Computed values

1. FePdNi (Imm2), (010) surface, 5.3 Å film: DFT-PBEsol workfunction 4.6 eV
2. PdAu (R-3m), under +0.8% of biaxial strain in the (0001) plane ({111} on the underlying cubic axes): DFT-PBEsol (remark: doubtful) DOS within ~0.4 eV of E$_{F}$ 0.680 states/eV per atom
3. (110)-oriented Cr$_{3}$Te$_{4}$ surface (C2/m), slab thickness = 11.2 Å: DFT-PBEsol surface energy γ 0.6 J/m²
4. (001)-oriented Ru$_{2}$Mg$_{3}$ surface (P4$_{1}$32), slab thickness = 7.0 Å: PET-OMAD-S (machine-learned potential) surface energy γ 1.4 J/m²
5. TiSe (P63/mmc), (10-10) surface, 8.7 Å film: rev-vdW-DF2 (remark: doubtful: it includes the strain energy of another functional's geometry) surface energy γ 1.2 J/m²
6. Sb$_{2}$Ge$_{3}$O$_{9}$ (P6$_{3}$/m), sheet, thickness 1 layer: DFT (LDA) electron affinity (EA) 2.3 eV
7. CdGe2SiTe5 (P3m1), Al substituting for Cd, 1 in 4: rev-vdW-DF2 ΔE$_{sub}$ -0.7 eV
8. distrontium cuprate (Sr$_{2}$CuO$_{3}$) (Immm), (010) surface plane, slab thickness = 6.0 Å: DFT-PBE surface energy γ 1.0 J/m²